Simulation summary

Formula & Space group & Theory & Calculated band gap [eV] \\
\hline
TlSnVBr$_6$ & P312 & HSE06 hybrid DFT & 0.9 \\